DFT-r2SCAN gives Ir4CuAl3 [Pmmm] a formation energy from the elements of -0.77 eV per atom.
DFT-r2SCAN predicts that NiPt$_2$Ti$_2$ZrGe$_3$ [P1] (ordering with P1 symmetry, 50% of pairs unlike) has a formation energy from the elements of -0.92 eV per atom.
HISS gives AlHfZr$_4$N$_6$ [C2/m] (+1% biaxial strain parallel to (001), zero out-of-plane strain) a theoretical energy gap of 0.00 eV.
DFT-PBEsol predicts that In$_3$Sc$_4$Te [Cmmm] has an average DOS within approximately ±0.2 eV of the Fermi level of 0.703 states/eV per atom.
DFT-HSE06 predicts that TlOsBr$_6$ [R$\bar{3}$m] (under uniaxial strain of +1.5% in the [11$\bar{2}$0] direction) has a net magnetic moment μ of 0.00 μB/atom.
PET-OMat-S (machine-learned potential) gives HfTi2N3 [C2/m] (+1% biaxial strain in the (010) plane) an atomic volume of 10.6 Å³ per atom.
PBEsol+DMFT gives Ni$_4$Fe$_3$Co [P4/mmm] (shear strain of +3% between the [100] and [001] directions) a largest screened d-shell local moment in the paramagnetic phase of 2.104 μB and a largest instantaneous d-shell magnetic moment of 2.527 μB.
DFT-PBEsol predicts that ordered Na$_{0.5}$Li$_{0.5}$In$_{0.5}$Ga$_{0.5}$S$_2$ [C2] has an effective mass of electrons of 0.30 m_0.